Simulation summary

At the DFT-r2SCAN level, PbSi7C2Ge6 (space group Imm2) (+1.6% uniaxial strain along [001], other dimensions held) shows a nearest-neighbor distance averaged over all atoms of 2.206 Å, a minimum first-shell coordination distance d_min of Si of 1.983 Å and a longest center-to-vertex distance in the Si coordination polyhedron of 2.325 Å.
According to DFT-PBEsol, Ca2Co3Au (space group R-3m) has an electronic DOS in a window of about ±0.2 eV centered on the Fermi energy of 0.826 states/eV per atom, an electron spin polarization in an energy window around EF of -55.28 %, a GH of 47.16 GPa, a polycrystalline Young's modulus (Hill) of 122.9 GPa, an elastic stiffness constant C11 of 173.0 GPa and an elastic stiffness constant C12 of 85.32 GPa.